Calculated properties

| crystal | space group | case | theory | remark | result |
|---|---|---|---|---|---|
| TiPdZn2 | F-43m | (110) surface, 10.8 Å film | r2SCAN+SOC | - | surface energy γ 1.6 J m-2 |
| orthorhombic Cd5S3SeTe (010) surface | No. 44 | 8.5 Å thick | LDA | - | theoretical energy gap 1.0 eV |
| laitakarite (Bi4Se3) | - | Cr replacing Bi (Cr_Bi) (6-fold site), 1 in every 16 substituted | PBEsol+SOC | doubtful: the moment doesn't fit the electron count, so bands are partly filled on this k-mesh | net magnetic moment of the simulation cell (spin only) 3.396 μB; maximum spin magnetic moment on a single atom 3.204 μB; max. abs. orbital moment on a single atom 0.004 μB |
| Pt5Ni | P-62m | (10-10) surface, 12.2 Å film | GGA-PBEsol | - | magnetization M 0.2 Bohr magnetons per atom |
| tetragonal zirconium palladium antimonide (ZrPd9Sb2) | No. 123 | neutral interstitial O atom (O_i), 24-atom supercell | HISS | - | electronic DOS in a window of about ±0.4 eV centered on the Fermi energy 0.311 states/eV per atom |
| cubic intermetallic Lu4PtCd | No. 216 | neutral interstitial Cd (Cd_i), vs. pure elements, 24 atoms/cell | WC | doubtful: it includes the strain energy of another functional's geometry | defect formation energy 1.0 eV |
| tetragonal copper germanide (Cu2Ge) | No. 129 | (001) surface plane, 11.9 Å thick | HISS | doubtful | work function φ 4.7 eV |
| rhombohedral Sr2AsCl (11-20) surface | No. 166 | 11.1 Å thick | HISS | - | theoretical Eg^dir 1.498 eV |
| ZrMo2B4 | C2/m | W substituting for Mo, 1 in 10 | r2SCAN+SOC | - | substitution energy E_sub 0.2 eV |
| melilite-type CuBa2Ge2O7 | - | - | HISS | - | magnetization M 0.1 Bohr magnetons per atom |
| triclinic HfBi2SrSO5 | No. 1 | - | AM05 | doubtful: it includes the strain energy of another functional's geometry | mixing energy relative to SrBi2HfO6 and SrBi2HfS6 in the R3 structure 7.959 meV/atom |
| YTi2Rh2 | I4/mmm | (100) surface, 6.3 Å film | r²SCAN | - | work function φ 3.8 eV |
| Hf3Rh2In3 | P31m | Ga substituting for In, 1 in 18 | HSE | - | electronic DOS in a window of about ±0.4 eV centered on the Fermi energy 0.339 states/eV per atom |
| orthorhombic magnesium cadmium telluride (MgCdTe2) | No. 25 | - | r²SCAN | - | lattice constant a 4.610 Å; lattice constant b 4.610 Å; unit-cell parameter c 19.46 Å |
| tetragonal barium iridium oxide (Ba2IrO4) | No. 139 | (100) surface plane, 6.0 Å thick | r²SCAN | - | work function φ 3.2 eV |
| orthorhombic intermetallic Au13Cu3 | No. 38 | - | vdW-DF3-opt2 | - | electronic DOS in a window of about ±0.4 eV centered on the Fermi energy 0.296 states/eV per atom |